[r²SCAN] Gd-Au compound GdAu₂ (I4/mmm): σ_abs/V for a small spherical nanoparticle in water at λ = 400–700 nm = 18 μm²/μm³, σ_abs/V for a small spherical nanoparticle in water at λ = 700–1350 nm = 6.7 μm²/μm³
[r²SCAN] Sr-Zn-In compound Sr₄Zn₂In (R-3m): g(E_F) = 0.78 per eV per atom
[r²SCAN] Ti-Co-Ir compound Ti₃CoIr₂ (P4/mmm): average volume per atom = 14 A^3/atom
[r²SCAN shifted to the HSE06 gap] lanthanum rhodium titanium oxide LaRhTiO₆ (C2): long-wavelength index of refraction = 2.53, clamped-ion dielectric permittivity ε(∞) = 6.40, index of refraction at 589 nm = 2.26, long-wavelength refractive-index anisotropy = 0.303, 589 nm birefringence = 0.334, direct absorption edge (α = 1 μm⁻¹) = 1.76 eV